| crystal | symmetry | theory | bulk modulus K [GPa] |
|---|---|---|---|
| ordered EuFe2As0.5P1.5 | Amm2 | PET-OMat-S (machine-learned potential) | 82 |
| Zr2Nb4C3 | P-3m1 | PET-OMAD-S (machine-learned potential) | 162 |
| ZnGaPO | Pca21 | SevenNet-l3i5 (machine-learned potential) | 83 |
| TiPdAl | P63/mmc | hybrid DFT (HSE06) | 149 |
| Ca3GeO5 | P-43m | DFT (PBEsol) | 103 |
| SrIn2SnO6 | R3 | DFT (PBEsol) | 140 |
| Nb3Ru2Mo4 | P-3m1 | DFT (PBEsol) | 255 |
| K2Li2ThS4 | C2/m | SevenNet-l3i5 (machine-learned potential) | 29 |
| Ti2ZnGe | P4/mmm | DFT (PBEsol) | 133 |
| SrSn2Se3 | P-3m1 | PET-OMAD-S (machine-learned potential) | 48 |
| Na3AuI2 | I4/mmm | DFT (LDA) | 22 |
| RbK2ScBr6 | R3 | MACE-MPA-0 (machine-learned potential) | 12 |